Calculated properties

When monoclinic ZrSn$_2$S$_6$ in C2/m (-1.5% biaxial strain in the (001) plane) is calculated with LDA, the electron band mass is 0.66 m₀.
We ran GLLB-SC on rhombohedral Bi$_2$Te$_2$Se in R3m and found that its electron band mass is 0.13 m₀.